First-principles data

compound, system, method, remark, result
OH-terminated amorphous SiO₂ (4.1 OH nm⁻²), "MoO2Br2 adsorbed on a full inhibitor layer of (dimethylamino)trimethylsilane (bound by SiMe3(NMe2) + H* → SiC3H9* + C2H7N; 2.8 per nm²), less one molecule per cell,, cell footprint 1.45 nm², gas pressure set to 10 Pa", transition-state theory on HSE06-D3(BJ)//r2SCAN+rVV10, not checked against measurements; one patch of a glass that a learned potential made; the slab has a lower form; with estimated vibrations, "log10 of the fractional coverage of physisorbed or chemisorbed intact molecules in equilibrium with the gas at 400 °C, not counting reactions -8.6"
amorphous Si₃N₄ surface with 4.3 NH₂ nm⁻² and 4.3 NH nm⁻², "Mo(CO)6 adsorbed on a full inhibitor layer of acetylacetone (enol) (bound by Hacac + NH2* → C5H7O2* + NH3; 3.4 per nm²), less one molecule per cell,, cell footprint 1.16 nm², gas pressure set to 10 Pa", transition-state theory on HSE06-D3(BJ)//r2SCAN+rVV10, not checked against measurements; one patch of a glass that a learned potential made; the slab has a lower form; with estimated vibrations, "log10 of the fractional coverage of physisorbed or chemisorbed intact molecules in equilibrium with the gas at 250 °C, not counting reactions -7.4"
clean W(110), "tetrakis(dimethylamido)hafnium adsorbed on a full inhibitor layer of butanoic acid (bound by nPrCOOH → C4H7O* + O* + ½ H2; 4.0 per nm²), cell footprint 1.48 nm², gas pressure set to 10 Pa", transition-state theory on r2SCAN+rVV10, not checked against measurements; with estimated vibrations, "log10 of the fractional coverage of physisorbed or chemisorbed intact molecules in equilibrium with the gas at 250 °C, not counting reactions -6.7"
O-terminated TiN(111) with 1 ML O on the sites of the next N layer and H on 1/3 of the O atoms, "(dimethylamino)trimethylsilane adsorbed, cell footprint 0.93 nm², gas pressure set to 10 Pa", transition-state theory on r2SCAN+rVV10, not checked against measurements, "log10 of the fractional coverage of physisorbed or chemisorbed intact molecules in equilibrium with the gas at 250 °C, not counting reactions -3.0"
clean Cu(111), "H2O adsorbed on a full inhibitor layer of ethanol (bound by EtOH → C2H5O* + ½ H2; 4.7 per nm²), cell footprint 1.48 nm², gas pressure set to 10 Pa", transition-state theory on r2SCAN+rVV10, this method missed its lab check on layers' densities and losses; includes a rearrangement of the surface, "log10 of the fractional coverage of physisorbed or chemisorbed intact molecules in equilibrium with the gas at 250 °C, not counting reactions -7.8"
OH-terminated amorphous Al₂O₃ (7.2 OH nm⁻²), "bis(ethylbenzene)molybdenum adsorbed on a full inhibitor layer of aniline (bound by aniline + OH* → C6H6N* + H2O; 4.5 per nm²), cell footprint 1.11 nm², gas pressure set to 10 Pa", transition-state theory on r2SCAN+rVV10, not checked against measurements; crowded by its periodic images; one patch of a glass that a learned potential made; the slab has a lower form; with estimated vibrations, "log10 of the fractional coverage of physisorbed or chemisorbed intact molecules in equilibrium with the gas at 250 °C, not counting reactions -8.1"
clean Ru(0001), "H2O adsorbed on a full inhibitor layer of HCOOH (bound by HCOOH → CHO2* + ½ H2; 7.6 per nm²), cell footprint 1.57 nm², gas pressure set to 10 Pa", transition-state theory on optB88-vdW//r2SCAN+rVV10, r2SCAN+rVV10 missed its lab check on layers' densities and losses, "log10 of the fractional coverage of physisorbed or chemisorbed intact molecules in equilibrium with the gas at 250 °C, not counting reactions -5.6"
amorphous HfO2 with 6.7 F per nm², "aniline adsorbed, 1.19 nm² cell, gas at 10 Pa", transition-state theory on r2SCAN+rVV10, not checked against measurements; includes a rearrangement of the surface; one patch of a glass that a learned potential made; the slab has a lower form, "log10 of the fractional coverage of physisorbed or chemisorbed intact molecules in equilibrium with the gas at 250 °C, not counting reactions -0.1"